Q: What does r2SCAN meta-GGA give for HfPdAu2 (space group #59)?
A: The absorption of a small sphere in water (400 to 700 nm) is 13 μm²/μm³ and the absorption of a small sphere in water (700 to 1350 nm) is 7.0 μm²/μm³.

Task: estimate the r2SCAN meta-GGA result for Co2RhAl8 (space group #71).
Answer: absorption of a small sphere in water (400 to 700 nm) 11 μm²/μm³ and absorption of a small sphere in water (700 to 1350 nm) 6.3 μm²/μm³

Q: What does r2SCAN meta-GGA give for Mn2Ni2IrPtAl2 (space group #115)?
A: The absorption of a small sphere in water (400 to 700 nm) is 19 μm²/μm³ and the absorption of a small sphere in water (700 to 1350 nm) is 8.5 μm²/μm³.

Q: What does r2SCAN meta-GGA give for CaRhIrGa2 (space group #119)?
A: The absorption of a small sphere in water (400 to 700 nm) is 19 μm²/μm³ and the absorption of a small sphere in water (700 to 1350 nm) is 4.1 μm²/μm³.

Q: What does r²SCAN+U+rVV10 give for NaV2Br6 (space group #12)?
A: The absorption of a small sphere in water (400 to 700 nm) is 1.8 μm²/μm³ and the absorption of a small sphere in water (700 to 1350 nm) is 0.42 μm²/μm³.

Q: What does r2SCAN meta-GGA give for VFe2Ir (space group #123)?
A: The absorption of a small sphere in water (400 to 700 nm) is 7.7 μm²/μm³ and the absorption of a small sphere in water (700 to 1350 nm) is 3.4 μm²/μm³.

Task: estimate the r2SCAN meta-GGA result for Sr6CuAg2 (space group #12).
Answer: absorption of a small sphere in water (400 to 700 nm) 61 μm²/μm³ and absorption of a small sphere in water (700 to 1350 nm) 5.9 μm²/μm³

Q: What does r2SCAN meta-GGA give for Mn4InC2As (space group #187)?
A: The absorption of a small sphere in water (400 to 700 nm) is 10 μm²/μm³ and the absorption of a small sphere in water (700 to 1350 nm) is 3.5 μm²/μm³.

Task: estimate the r2SCAN meta-GGA result for ordered NiTe0.5Se0.5 (space group #8).
Answer: absorption of a small sphere in water (400 to 700 nm) 37 μm²/μm³ and absorption of a small sphere in water (700 to 1350 nm) 4.8 μm²/μm³

Task: estimate the r2SCAN meta-GGA result for ordered Mg3In0.8Ga0.2 (space group #123).
Answer: absorption of a small sphere in water (400 to 700 nm) 7.5 μm²/μm³ and absorption of a small sphere in water (700 to 1350 nm) 1.8 μm²/μm³

Task: estimate the r2SCAN meta-GGA result for La2YPd4Sn3 (space group P-4m2).
Answer: absorption of a small sphere in water (400 to 700 nm) 20 μm²/μm³ and absorption of a small sphere in water (700 to 1350 nm) 7.1 μm²/μm³

Task: estimate the r2SCAN meta-GGA result for Ba2Pd4ZnGa3 (space group #115).
Answer: absorption of a small sphere in water (400 to 700 nm) 30 μm²/μm³ and absorption of a small sphere in water (700 to 1350 nm) 5.1 μm²/μm³

Q: What does r2SCAN meta-GGA give for Zr8O3N2 (space group #12)?
A: The absorption of a small sphere in water (400 to 700 nm) is 15 μm²/μm³ and the absorption of a small sphere in water (700 to 1350 nm) is 5.5 μm²/μm³.

Task: estimate the r2SCAN meta-GGA result for RuZn2Si (space group #194).
Answer: absorption of a small sphere in water (400 to 700 nm) 11 μm²/μm³ and absorption of a small sphere in water (700 to 1350 nm) 8.5 μm²/μm³

Task: estimate the r2SCAN meta-GGA result for Ca2NiSi3 (space group #69).
Answer: absorption of a small sphere in water (400 to 700 nm) 15 μm²/μm³ and absorption of a small sphere in water (700 to 1350 nm) 7.3 μm²/μm³

Task: estimate the r2SCAN meta-GGA result for Y3MgPd3 (space group Cmcm).
Answer: absorption of a small sphere in water (400 to 700 nm) 30 μm²/μm³ and absorption of a small sphere in water (700 to 1350 nm) 5.1 μm²/μm³

Task: estimate the r2SCAN meta-GGA result for LaIrSn2 (space group #71).
Answer: absorption of a small sphere in water (400 to 700 nm) 13 μm²/μm³ and absorption of a small sphere in water (700 to 1350 nm) 6.9 μm²/μm³

Q: What does r2SCAN meta-GGA give for Mg4Bi (space group #87)?
A: The absorption of a small sphere in water (400 to 700 nm) is 9.3 μm²/μm³ and the absorption of a small sphere in water (700 to 1350 nm) is 2.5 μm²/μm³.

Task: estimate the r2SCAN meta-GGA result for Ca2InSn (space group P21/m).
Answer: absorption of a small sphere in water (400 to 700 nm) 15 μm²/μm³ and absorption of a small sphere in water (700 to 1350 nm) 5.5 μm²/μm³

Q: What does r2SCAN meta-GGA give for V2Mn2Fe2GeSi (space group P-4m2)?
A: The absorption of a small sphere in water (400 to 700 nm) is 5.3 μm²/μm³ and the absorption of a small sphere in water (700 to 1350 nm) is 0.84 μm²/μm³.

Task: estimate the r2SCAN meta-GGA result for Cr2FeNi9 (space group P4/mmm).
Answer: absorption of a small sphere in water (400 to 700 nm) 11 μm²/μm³ and absorption of a small sphere in water (700 to 1350 nm) 3.5 μm²/μm³

Task: estimate the r2SCAN meta-GGA result for Pd5TlP (space group #123).
Answer: absorption of a small sphere in water (400 to 700 nm) 17 μm²/μm³ and absorption of a small sphere in water (700 to 1350 nm) 3.8 μm²/μm³

Q: What does r2SCAN meta-GGA give for PaMnFeP2 (space group I-4m2)?
A: The absorption of a small sphere in water (400 to 700 nm) is 11 μm²/μm³ and the absorption of a small sphere in water (700 to 1350 nm) is 2.2 μm²/μm³.

Task: estimate the r2SCAN meta-GGA result for Ti6Pb2O (space group #164).
Answer: absorption of a small sphere in water (400 to 700 nm) 15 μm²/μm³ and absorption of a small sphere in water (700 to 1350 nm) 5.5 μm²/μm³